First-principles data

GeNiZr (P6$_3$mc), (10-10) face, thickness t = 10.6 Å | PBEsol | N(E) within ~0.2 eV of E$_F$ 0.700 states/eV per atom
Au$_2$BaGaGe (P4/nmm), (100) face, thickness t = 4.6 Å | LDA (remark: doubtful) | N(E) within ~0.2 eV of E$_F$ 0.462 states/eV per atom
In$_4$Ir$_3$Rh (I4/mmm), (100) face, thickness t = 9.1 Å | r2SCAN | N(E) within ~0.2 eV of E$_F$ 0.480 states/eV per atom
CuLa$_2$Si$_2$ (C2/m), (010) face, thickness t = 8.4 Å | PBEsol | N(E) within ~0.2 eV of E$_F$ 0.809 states/eV per atom
Ca$_2$RuSi$_2$ (C2/m), (010) face, thickness t = 6.4 Å | r2SCAN | N(E) within ~0.2 eV of E$_F$ 0.468 states/eV per atom
NbTi2SnS8 (C2), sheet, 2 layers | rVV10 | N(E) within ~0.2 eV of E$_F$ 0.271 states/eV per atom
AgSr$_2$Zn (Amm2) | MS0 | N(E) within ~0.2 eV of E$_F$ 0.670 states/eV per atom | Fermi-surface average of v$_F$ 4.473 10⁵ m/s
AgS$_6$Ti$_3$ (R-3) | BEEF-vdW | N(E) within ~0.2 eV of E$_F$ 0.471 states/eV per atom